Simulation summary

Formula & Space group & Method & Energy of mixing from PtNi2CuRu4 and PtCo2CuRu4 in the P4mm structure [meV/atom] \\
\hline
tetragonal Pt2Co3NiCu2Ru8 & I4mm, tetragonal & SevenNet-l3i5 (machine-learned potential) & -6.894 \\